compound & symmetry & theory & result \\
\hline
MgCeTlS$_{3}$ & Pnma & r2SCAN+rVV10 & avg. Bader charge (Tl) 0.59 e; avg. Bader charge (Ce) 1.90 e; avg. Bader charge (Mg) 1.67 e; avg. Bader charge (S) -1.39 e \\
Ba2YFeO6 & Fm-3m & r2SCAN+U & largest sphere-integrated spin magnetic moment 2.74 Bohr magnetons \\